[DFT-HSE06] ReSnSe4 (C2/m, monoclinic): net spin moment = 0.5 μB/atom
[rVV10] VHf4SSe9 (P3m1, trigonal), on the lattice of Hf4ZrSSe9: net spin moment = 0.1 μB/atom
[PBEsol+SOC] RhFe3Hf4 (Pmmm, orthorhombic): net spin moment = 0.1 μB/atom
[DFT-PBEsol] BiGd4SbC4 (P4/mmm, tetragonal): net spin moment = 2.8 μB/atom
[HSEsol] CoRu3MoTi3 (P4mm, tetragonal), +2% biaxial strain in the (100) plane: net spin moment = 0.3 μB/atom
[DFT-r2SCAN] RbIn2TiCl6 (R3): net spin moment = 0.1 μB/atom
[DFT-r2SCAN] Mn5Co6Ge (Immm), +2% uniaxial strain along [001], other dimensions held: net spin moment = 1.8 μB/atom
[OFR2] NiRhF6 (P-3): net spin moment = 0.2 μB/atom
[DFT-r2SCAN] ZrRuCoGe (F-43m): net spin moment = 0.3 μB/atom
[WC] PdNi2Co (P4/mmm, tetragonal), +1% biaxial strain in the (001) plane: net spin moment = 0.8 μB/atom
[DFT-r2SCAN] MnMgSe2 (P-4m2, tetragonal), at 3 GPa: net spin moment = 1.2 μB/atom
[vdW-DF-cx] tetragonal rutile VO2, +2.4% uniaxial strain along [110]: net spin moment = 0.3 μB/atom
[DFT-PBEsol] ZnMnLa2As2S2 (P-4m2, tetragonal), -0.5% biaxial strain in the (100) plane: net spin moment = 0.0 μB/atom
[rev-vdW-DF2] VMo2PtS8 (P2/m): net spin moment = 0.1 μB/atom
[vdW-DF-C09] HfPtVS6 (P312), on the lattice of HfZrVS6: net spin moment = 0.1 μB/atom
[DFT (LDA)] BaMn2PBi (I4mm) (remark: not the ground state): net spin moment = 0.7 μB/atom
[mBEEF] CoPd3 (P63/mmc, hexagonal), +1.5% biaxial strain in the (0001) plane: net spin moment = 0.8 μB/atom; vs lab value: unstrained CoPd3 (phase not stated): saturation moment per atom 0.85 μB (extrapolated to 0 K and infinite field, magnetic induction)
[r2SCAN+rVV10] MoBr4 (C2/m, monoclinic), +0.8% uniaxial strain along [001]: net spin moment = 0.2 μB/atom
[DFT-r2SCAN] CuB2GeO6 (R-3, rhombohedral): net spin moment = 0.1 μB/atom
[DFT-PBEsol] PuB12 (Fm-3m, cubic), +1% uniaxial strain along [001]: net spin moment = 0.3 μB/atom
[HSE03] FeRh4La2Sb3 (P-4m2, tetragonal), on the lattice of La2Rh4FeAs3: net spin moment = 0.3 μB/atom
[SOGGA11] RhCo2PdO6 (R3, rhombohedral), R3 order with 100% unlike pairs: net spin moment = 0.1 μB/atom
[HISS] Au4CoRu4 (I4/mmm, tetragonal), -2.4% biaxial strain in the (100) plane: net spin moment = 1.2 μB/atom
[DFT-PBEsol] Al3Fe2Mn (Cmmm, orthorhombic): net spin moment = 0.5 μB/atom
[DFT-r2SCAN] PdCoCaGe2 (I-4m2, tetragonal): net spin moment = 0.2 μB/atom
[OFR2] Ba6Mo3O14 (P3): net spin moment = 0.1 μB/atom
[DFT-r2SCAN] AuPt6Fe (I4/mmm, tetragonal), on the lattice of FePt6Cu: net spin moment = 0.0 μB/atom
[PBEsol+SOC] Cr2Ga2SeS5 (Cm), spins ferromagnetic: net spin moment = 0.6 μB/atom
[TASK] ordered VS0.5Se1.5 (Pmn21, orthorhombic), +3% biaxial strain in the (001) plane: net spin moment = 0.4 μB/atom
[HSEsol] SnCrSrPbO6 (F-43m, cubic): net spin moment = 0.2 μB/atom
[TM] Al2PtCo3 (Cm, monoclinic): net spin moment = 0.5 μB/atom
[DFT-HSE06] Mn3N (P6322, hexagonal): net spin moment = 2.5 μB/atom